Simulation summary

Compound	Space group	System	Method	Remark	Total magnetic moment per cell [μB]	Maximum atom-resolved spin moment [μB]
LiNSr	P4_2/mmc, no. 131	neutral vacancy on the N sublattice, 24-atom cell	PBE+D3	doubtful: the moment doesn't fit the electron count, so bands are partly filled on this k-mesh	0.878	0.300